DFT results

A-type lanthanum oxide, complex of hafnium on the lanthanum site and fluorine on the oxygen site, charge +2, on the O site with 6 La at 2.73 Å, atom: F with 5 La at 2.64 to 2.76 Å, 6 O at 2.96 to 3.19 Å and 1 Hf at 3.24 Å, part of the defect; r2SCAN; ground-state Bader charge of F -0.86 e
Al2O3 (amorphous, 7.2 surface F per nm²), surface F atom (bonded to 2 Al; level with the adsorbate-free surface's top heavy atom) beside reacted SiHCl3 (split into Cl2HSi (on O) and Cl (on Al)), coverage 0.90 per nm²; r2SCAN on r2SCAN+rVV10 geometries (remark: one small patch, and a learned potential made the glass; the surface is metastable, as it has a lower form; other products may be lower); ground-state Bader charge of F -0.87 e; Bader charge of F with the core hole (hole charge included) -0.04 e
adsorbate-free Co(0001), F atom (bonded to W, and to Co of the surface; F-W 1.94 Å, F-surface Co 2.14 Å; one of 2 alike) of intact adsorbed WF6, coverage 1.19 per nm²; r2SCAN on r2SCAN+rVV10 geometries (remark: partly dissociated, with a bond stretched by over 18%); ground-state Bader charge of F -0.65 e; Bader charge of F with the core hole (hole charge included) -0.02 e; change in adsorbate Bader electron population from the ground state to the core-hole state (overestimates electron transfer) 0.69
F-terminated m-HfO2(-111) (18.3 F nm⁻²), surface F atom (bonded to Hf; 0.5 Å below the adsorbate-free surface's top heavy atom) beside intact adsorbed H2O2, coverage 0.76 per nm²; r2SCAN on r2SCAN+rVV10 geometries (remark: the surface is metastable, as it has a lower form; a bond of the surface opens); ground-state Bader charge of F -0.68 e; Bader charge of F with the core hole (hole charge included) 0.05 e
4H-silicon carbide, complex of interstitial fluorine and scandium on the silicon site, 4H polytype, charge -2, on the Si site with 4 C at 1.88 to 1.89 Å, atom: F with 3 Si at 1.90 to 2.06 Å, 1 Sc at 2.21 Å and 6 C at 2.25 to 2.42 Å, part of the defect; r2SCAN; ground-state Bader charge of F -0.95 e
bare (0001) β-Si3N4, F atom (bonded to C, and to Si of the surface) of intact adsorbed hexafluorobutadiene, coverage 0.67 per nm²; r2SCAN on r2SCAN+rVV10 geometries (remark: the surface is metastable, as it has a lower form; at best metastable, as a reacted form is lower); ground-state Bader charge of F -0.70 e
excess fluorine atom in a-Ti42C17N41, in one cell, at the highest saddle of the easiest endless path, with nearby atoms Ti 2.05, Ti 2.13, Ti 2.28, Ti 2.36 Å away; r2SCAN (remark: a learned potential made the glass); atoms-in-molecules (AIM) net charge on the F atom -0.82 e; approximate volume change per added F atom 0.0 Å^3; max. displacement u_max of the host atoms (reached by N) 1.07 Å
amorphous SiO2 with 4.1 OH per nm², F atom (in F2Ge; bonded to Ge; one of 2 alike) of the adsorbed product of the step O-H* + O-GeF3* → (O)2GeF2* + HF (earlier: GeF4 binds at O-H and loses F as HF), coverage 0.69 per nm²; r2SCAN on r2SCAN+rVV10 geometries (remark: one small patch, and a learned potential made the glass; the surface is metastable, as it has a lower form; the product may have lower forms); ground-state Bader charge of F -0.67 e; Bader charge of F with the core hole (hole charge included) 0.07 e; change in adsorbate Bader electron population from the ground state to the core-hole state (overestimates electron transfer) 0.27; max–min spread in initial-state F 1s chemical shifts among like atoms 0.18 eV